crystal	method	remark	result
amorphous 44.8SiO2·21.2La2O3·20.6HfO2·13.3TiO2	r2SCAN+rVV10	a learned potential made the glass	density 5.279 g/cm³; Young's modulus 86.9 GPa; mean coordination of the cations 5.70; mean bond length 2.144 Å; formation energy -3.45 eV/atom
Hf0.57La0.43OxNy glass (N/(N+O) = 0.39)	r2SCAN+rVV10	a learned potential made the glass	density 8.122 g/cm³; Young's modulus 111 GPa; mean coordination of the cations 5.96; mean bond length 2.304 Å; formation energy -2.90 eV/atom
glassy Co5Fe70P25	DFT-r2SCAN	a learned potential made the glass	density 7.087 g/cm³; mean coordination 12.0; mean bond length 2.544 Å; formation energy -0.161 eV/atom
amorphous Al51B49 oxynitride with 32% N	r2SCAN+rVV10	a learned potential made the glass	density 2.694 g/cm³; Young's modulus 140 GPa; mean coordination of the cations 3.78; mean bond length 1.674 Å; formation energy -2.27 eV/atom
In0.63Sn0.23Si0.08W0.06O1.745 glass	r2SCAN+rVV10	a learned potential made the glass	density 6.444 g/cm³; Young's modulus 103 GPa; mean coordination of the cations 5.55; mean bond length 2.086 Å; formation energy -1.91 eV/atom
glassy B35Cr10Fe55	DFT-r2SCAN	a learned potential made the glass	density 6.890 g/cm³; mean coordination 11.8; mean bond length 2.385 Å; formation energy 0.00265 eV/atom
glassy Co56Cu9Fe18Ta17	DFT-r2SCAN	a learned potential made the glass	density 10.70 g/cm³; mean coordination 12.5; mean bond length 2.601 Å; formation energy 0.0887 eV/atom
B31Co14Fe42P13 glass	DFT-r2SCAN	a learned potential made the glass	density 6.743 g/cm³; mean coordination 11.0; mean bond length 2.347 Å; formation energy -0.0667 eV/atom
amorphous Sb17As11Ge10S62	r2SCAN+rVV10	a learned potential made the glass	density 3.367 g/cm³; Young's modulus 16.2 GPa; mean coordination 2.50; mean bond length 2.353 Å; formation energy -0.201 eV/atom
Al0.43Hf0.29Ti0.28O1.785 glass	r2SCAN+rVV10	a learned potential made the glass	density 5.671 g/cm³; Young's modulus 154 GPa; mean coordination of the cations 5.56; mean bond length 1.960 Å; formation energy -3.40 eV/atom
Si0.63Al0.25Ca0.12OxNy glass (N/(N+O) = 0.36)	r2SCAN+rVV10	a learned potential made the glass	density 2.843 g/cm³; Young's modulus 131 GPa; mean coordination of the cations 4.33; mean bond length 1.853 Å; formation energy -2.34 eV/atom
amorphous As45Si8Te47	a learned potential	-	density 5.036 g/cm³; number density 31.62 atoms/nm³; mean coordination 2.699
As44Se56 glass	r2SCAN+rVV10	a learned potential made the glass	density 4.422 g/cm³; Young's modulus 15.5 GPa; mean coordination 2.44; mean bond length 2.431 Å; formation energy -0.0335 eV/atom
As22S36Si42 glass	r2SCAN+rVV10	a learned potential made the glass	density 2.619 g/cm³; Young's modulus 35.5 GPa; mean coordination 3.06; mean bond length 2.280 Å; formation energy -0.275 eV/atom
Al0.72Si0.28OxNy glass (N/(N+O) = 0.16)	r2SCAN+rVV10	a learned potential made the glass	density 3.000 g/cm³; Young's modulus 152 GPa; mean coordination of the cations 4.40; mean bond length 1.783 Å; formation energy -2.79 eV/atom
Al0.56P0.24Si0.13La0.07O1.805 glass	r2SCAN+rVV10	a learned potential made the glass	density 3.071 g/cm³; Young's modulus 91.4 GPa; mean coordination of the cations 4.45; mean bond length 1.797 Å; formation energy -3.02 eV/atom
amorphous Si41B24Al18La17 oxynitride with 18% N	r2SCAN+rVV10	a learned potential made the glass	density 3.336 g/cm³; Young's modulus 83.4 GPa; mean coordination of the cations 4.39; mean bond length 1.902 Å; formation energy -2.69 eV/atom
Al0.39Hf0.33Zr0.28OxNy glass (N/(N+O) = 0.15)	r2SCAN+rVV10	a learned potential made the glass	density 6.255 g/cm³; Young's modulus 149 GPa; mean coordination of the cations 5.62; mean bond length 2.033 Å; formation energy -3.18 eV/atom
amorphous Ta38Ga26Ti22Si14 oxide	r2SCAN+rVV10	a learned potential made the glass	density 5.514 g/cm³; Young's modulus 90.2 GPa; mean coordination of the cations 5.01; mean bond length 1.894 Å; formation energy -2.83 eV/atom
As41S18.9Te40.1 glass	a learned potential	-	density 4.770 g/cm³; number density 32.66 atoms/nm³; mean coordination 2.51
Sb20Se15Si33Te32 glass	r2SCAN+rVV10	a learned potential made the glass	density 4.476 g/cm³; Young's modulus 23.3 GPa; mean coordination 2.89; mean bond length 2.552 Å; formation energy -0.0337 eV/atom
Al0.58Ta0.42O1.92 glass	r2SCAN+rVV10	a learned potential made the glass	density 5.600 g/cm³; Young's modulus 109 GPa; mean coordination of the cations 4.94; mean bond length 1.876 Å; formation energy -3.12 eV/atom
Si0.67Ca0.33OxNy glass (N/(N+O) = 0.18)	r2SCAN+rVV10	a learned potential made the glass	density 2.746 g/cm³; Young's modulus 91.2 GPa; mean coordination of the cations 4.68; mean bond length 1.984 Å; formation energy -2.76 eV/atom
amorphous Ta78Al22 oxide	r2SCAN+rVV10	a learned potential made the glass	density 6.798 g/cm³; Young's modulus 86.5 GPa; mean coordination of the cations 5.27; mean bond length 1.921 Å; formation energy -3.04 eV/atom
Si0.94Ba0.06O1.94 glass	r2SCAN+rVV10	a learned potential made the glass	density 2.524 g/cm³; Young's modulus 70.4 GPa; mean coordination of the cations 4.17; mean bond length 1.737 Å; formation energy -3.00 eV/atom
amorphous Al52P27Si21 oxide	r2SCAN+rVV10	a learned potential made the glass	density 2.536 g/cm³; Young's modulus 78.3 GPa; mean coordination of the cations 4.10; mean bond length 1.675 Å; formation energy -2.91 eV/atom
Si0.71Mg0.29OxNy glass (N/(N+O) = 0.66)	r2SCAN+rVV10	a learned potential made the glass	density 2.954 g/cm³; Young's modulus 186 GPa; mean coordination of the cations 4.23; mean bond length 1.844 Å; formation energy -1.72 eV/atom
Zn0.31Al0.3In0.26Ga0.13O1.345 glass	r2SCAN+rVV10	a learned potential made the glass	density 5.178 g/cm³; Young's modulus 114 GPa; mean coordination of the cations 4.73; mean bond length 1.975 Å; formation energy -2.20 eV/atom
glassy Al12Pd17W51Y20	DFT-r2SCAN	a learned potential made the glass	density 11.70 g/cm³; mean coordination 12.2; mean bond length 2.982 Å; formation energy 0.0172 eV/atom
Zr0.62La0.2Ta0.09Y0.09O1.9 glass	r2SCAN+rVV10	a learned potential made the glass	density 5.917 g/cm³; Young's modulus 120 GPa; mean coordination of the cations 6.60; mean bond length 2.225 Å; formation energy -3.66 eV/atom
amorphous Co61Ta17B13Si9	DFT-r2SCAN	a learned potential made the glass	density 10.40 g/cm³; mean coordination 12.0; mean bond length 2.519 Å; formation energy -0.105 eV/atom
Ga0.35Sn0.35In0.3O1.675 glass	r2SCAN+rVV10	a learned potential made the glass	density 6.301 g/cm³; Young's modulus 129 GPa; mean coordination of the cations 5.39; mean bond length 2.043 Å; formation energy -1.84 eV/atom